First-principles data

Task: estimate the DFT-r2SCAN result for tetragonal Ti10CrBi4Sb in I422.
Answer: elastic constant C11 194 GPa, elastic constant C12 81.0 GPa, elastic constant C13 51.9 GPa, elastic constant C33 178 GPa, elastic constant C44 43.1 GPa and elastic constant C66 73.9 GPa

Q: What does r2SCAN+rVV10 give for monoclinic C9H7N7 in Pc?
A: The elastic constant C46 is -9.8 GPa.

Task: estimate the DFT-r2SCAN result for orthorhombic Pb(N3)Br in Pnma.
Answer: elastic constant C44 20.1 GPa, elastic constant C55 23.8 GPa and elastic constant C66 23.4 GPa

Q: What does DFT-r2SCAN give for La4GaAl in C2/m?
A: The elastic constant C11 is 53.3 GPa, the elastic constant C12 is 20.3 GPa, the elastic constant C13 is 20.4 GPa, the elastic constant C22 is 70.0 GPa, the elastic constant C23 is 30.5 GPa and the elastic constant C33 is 77.3 GPa.

Q: What does r2SCAN+rVV10 give for rhombohedral Mg3Al2Se6 in R3?
A: The elastic constant C11 is 56.6 GPa, the elastic constant C12 is 24.7 GPa, the elastic constant C13 is 25.0 GPa, the elastic constant C33 is 78.5 GPa, the elastic constant C44 is 15.9 GPa and the elastic constant C14 is -0.1 GPa.

Task: estimate the DFT-r2SCAN result for tetragonal Ti2MoGa2 in P4/mbm (remark: elastically unstable).
Answer: elastic constant C11 172 GPa, elastic constant C12 225 GPa, elastic constant C13 95.5 GPa, elastic constant C33 227 GPa, elastic constant C44 113 GPa and elastic constant C66 101 GPa

Q: What does r2SCAN+rVV10 give for rhombohedral In2Se3 in R-3?
A: The elastic constant C11 is 91.5 GPa, the elastic constant C12 is 38.9 GPa, the elastic constant C13 is 26.9 GPa, the elastic constant C33 is 75.7 GPa, the elastic constant C44 is 14.2 GPa and the elastic constant C14 is -1.5 GPa.

Task: estimate the r2SCAN+rVV10 result for triclinic C6H6ClCuNO3 in P-1.
Answer: elastic constant C24 -49.7 GPa, elastic constant C25 -7.7 GPa, elastic constant C26 14.8 GPa, elastic constant C34 -28.8 GPa, elastic constant C35 -1.3 GPa and elastic constant C36 11.0 GPa

Q: What does DFT-r2SCAN give for tetragonal Ba4Nb3O10 in I4/mmm?
A: The elastic constant C11 is 285 GPa, the elastic constant C12 is 82.3 GPa, the elastic constant C13 is 87.6 GPa, the elastic constant C33 is 255 GPa, the elastic constant C44 is 57.1 GPa and the elastic constant C66 is 73.7 GPa.

Task: estimate the DFT-r2SCAN result for monoclinic RuOF2 in P2_1/c.
Answer: elastic constant C46 5.5 GPa

Q: What does r2SCAN+U give for monoclinic CuFeV4O12 in C2?
A: The elastic constant C46 is -1.2 GPa.

Task: estimate the DFT-r2SCAN result for orthorhombic CuZnAuO4 in Imma.
Answer: elastic constant C44 20.8 GPa, elastic constant C55 7.3 GPa and elastic constant C66 22.0 GPa

Task: estimate the DFT-r2SCAN result for orthorhombic Nb6Mo5Fe in Immm.
Answer: elastic constant C11 311 GPa, elastic constant C12 128 GPa, elastic constant C13 191 GPa, elastic constant C22 361 GPa, elastic constant C23 131 GPa and elastic constant C33 312 GPa

Q: What does DFT-r2SCAN give for HfTiCo2Ir2Zn2 in P-4m2?
A: The elastic constant C11 is 306 GPa, the elastic constant C12 is 92.9 GPa, the elastic constant C13 is 150 GPa, the elastic constant C33 is 268 GPa, the elastic constant C44 is 106 GPa and the elastic constant C66 is 25.9 GPa.

Task: estimate the DFT-r2SCAN result for hexagonal CaNi2Al in P6_3/mmc.
Answer: elastic constant C11 163 GPa, elastic constant C12 69.1 GPa, elastic constant C13 24.8 GPa, elastic constant C33 97.4 GPa and elastic constant C44 19.5 GPa

Q: What does r2SCAN+rVV10 give for tetragonal In2TeSe2 in I4_1md?
A: The elastic constant C11 is 39.0 GPa, the elastic constant C12 is 9.5 GPa, the elastic constant C13 is 9.0 GPa, the elastic constant C33 is 30.9 GPa, the elastic constant C44 is 12.8 GPa and the elastic constant C66 is 6.9 GPa.

Task: estimate the r2SCAN+U result for monoclinic Cs2CrCl5·4H2O in C2/c.
Answer: elastic constant C44 10.0 GPa, elastic constant C55 8.8 GPa, elastic constant C66 8.2 GPa, elastic constant C15 3.3 GPa, elastic constant C25 0.3 GPa and elastic constant C35 -0.6 GPa

Task: estimate the r2SCAN+rVV10 result for monoclinic Cd2Zn2TeSe3 in C2.
Answer: elastic constant C46 0.2 GPa

Q: What does DFT-r2SCAN give for tetragonal La2Pd3P4 in P-4m2?
A: The elastic constant C11 is 186 GPa, the elastic constant C12 is 75.5 GPa, the elastic constant C13 is 87.1 GPa, the elastic constant C33 is 183 GPa, the elastic constant C44 is 69.2 GPa and the elastic constant C66 is 50.6 GPa.

Task: estimate the DFT-r2SCAN result for orthorhombic HfZrNi in Fmmm.
Answer: elastic constant C44 15.0 GPa, elastic constant C55 40.9 GPa and elastic constant C66 15.4 GPa

Q: What does DFT-r2SCAN give for tetragonal SrCa3Sn12 in P4/mmm?
A: The elastic constant C11 is 78.9 GPa, the elastic constant C12 is 33.5 GPa, the elastic constant C13 is 33.2 GPa, the elastic constant C33 is 78.3 GPa, the elastic constant C44 is 28.8 GPa and the elastic constant C66 is 29.4 GPa.

Q: What does DFT-r2SCAN give for Y2MnCu3Ga4 in P-4m2?
A: The elastic constant C11 is 144 GPa, the elastic constant C12 is 65.9 GPa, the elastic constant C13 is 79.6 GPa, the elastic constant C33 is 142 GPa, the elastic constant C44 is 57.6 GPa and the elastic constant C66 is 48.8 GPa.

Task: estimate the DFT-r2SCAN result for tetragonal BeCdGe2As4 in I-4.
Answer: elastic constant C16 0.5 GPa

Task: estimate the DFT-r2SCAN result for monoclinic NbPt3 in P2_1/m.
Answer: elastic constant C11 434 GPa, elastic constant C12 189 GPa, elastic constant C13 193 GPa, elastic constant C22 458 GPa, elastic constant C23 172 GPa and elastic constant C33 446 GPa